Simulation summary

HSE06 predicts that Vac_{N}⁰ (next to 6 Sc) in YSc₄InN₆ (P-3m1, #164) (cell size N_atoms = 36) has a calculated widest gap near the Fermi level of 0.714 eV and a calculated gap between filled and empty levels of 0.000 eV.